Calculated properties

1. C$_{34}$H$_{28}$N$_4$ (space group C2/m), P = 1.5 GPa: rVV10 lowest optical phonon at the zone centre (negative if imaginary) 27.39 cm⁻¹
2. ZrNi$_5$Ag$_2$ (space group I4/mmm): MACE-MPA-0 (machine-learned potential) lowest optical phonon at the zone centre (negative if imaginary) 91.80 cm⁻¹